Simulation summary

## trigonal AlGaInN3 (P3m1), -2.4% (0001) biaxial strain, out-of-plane dimension fixed
DFT-PBEsol results
strain energy E_s: 19.93 meV atom⁻¹
average in-plane stress (σ_xx + σ_yy)/2 (tensile > 0): -10.82 GPa

## orthorhombic SiGe (Pmma), -1.5% biaxial strain parallel to (001)
LAK results
strain energy E_s: 5.330 meV atom⁻¹
average in-plane stress (σ_xx + σ_yy)/2 (tensile > 0): -2.613 GPa